Crystal, Case, Method, Remark, Result
Cl-covered Ge(001)-2×1, "neutral N atom on Ge's site, 1.28 nm² cell", RPBE//r2SCAN+rVV10, r2SCAN+rVV10 missed its lab check; includes a rearrangement of the surface, "E(layer 2) − E(layer 9) -0.55 eV; ΔE(9→3) between dimer rows, negative when favorable 0.24 eV; E_seg(9→4), inter-row site, negative = favourable 0.19 eV"
Br-covered Si(001)-2×1, "neutral N atom on Si's site, 2.36 nm² cell", RPBE//r2SCAN+rVV10, r2SCAN+rVV10 missed its lab check; includes a rearrangement of the surface; the dopant has lost some of that site's bonds, E(layer 2) − E(layer 9) -0.68 eV
bare diamond(001)-2×1, "neutral Sn atom on C's site, lateral cell area of 1.01 nm²", RPBE//r2SCAN+rVV10, r2SCAN+rVV10 missed its lab check; includes a rearrangement of the surface; its electronic state is in doubt; other bonds change too, E(layer 2) − E(layer 9) -10.30 eV
"clean Si(001)-2×1, with its top layer of P", "neutral S atom on Si's site, 2.36 nm² cell", HSE06-D3(BJ)//r2SCAN+rVV10, r2SCAN+rVV10 missed its lab check; includes a rearrangement of the surface; its electronic state is in doubt; may include the trapping of the dopant's carrier, "E(layer 2) − E(layer 9) -0.81 eV; ΔE(9→3) between dimer rows, negative when favorable -0.21 eV"